{"compound": "LaTmO3", "space_group": "Pnma", "method": "r2SCAN meta-GGA", "V/N [Å³ per atom]": 14.7}
{"compound": "Sc5TaC4", "space_group": "C2/m", "method": "r²SCAN, from the optical spectrum", "free-carrier plasma energy [eV]": 1.87}
{"compound": "Cs3B3Se10", "space_group": "P-1", "method": "r²SCAN+rVV10", "density [g/cm³]": 4.45, "decomposition energy (negative if stable) [meV atom⁻¹]": -5, "cohesive energy per atom [eV per atom]": 3.68}
{"compound": "Mg2SnGeN4", "space_group": "Pc", "system": "temperature: 300, mass of: Mg, mass: 72.6", "method": "Boltzmann equation in r²SCAN, with Mg's mass set to 72.6", "share of κ_lat due to interband phonon tunnelling at 300 K (r2SCAN, Boltzmann equation, mass substitution on one element) [%]": 0.35, "relative weight of four-phonon processes in the scattering of heat-conducting phonons at 300 K after changing the mass of one atomic species (r2SCAN Boltzmann transport) [%]": 2.8, "mean free path above which phonons carry half of the heat at 300 K (Boltzmann transport equation, r²SCAN, altered mass for one element) [nm]": 317.9, "lattice thermal conductivity along the a axis at 300 K from the Boltzmann transport equation in r2SCAN with the atomic mass of one element changed [W m-1 K-1]": 44.58, "b-axis lattice thermal conductivity at 300 K (BTE, r2SCAN) with the atomic mass of one element changed [W m-1 K-1]": 44.12, "lattice thermal conductivity along the c axis at 300 K (BTE, r2SCAN, one element's mass modified) [W m-1 K-1]": 49.11}